Calculated properties

Crystal; Symmetry; Functional; Density of states within about 0.2 eV of the Fermi energy [states/eV per atom]; Electron spin polarization in an energy window around E_F [%]; Largest atomic spin magnetic moment [Bohr magnetons]
orthorhombic Ru2PbBaO6; #44; PBE; 0.411; -35.06; 1.029